crystal	space group	system	functional	G [GPa]	elastic modulus [GPa]
HfTaN2	P63/mmc	-	PBE	138	359
As2 Fe1 Ni1	Pmc2₁, #26	no spin	r2SCAN	80	205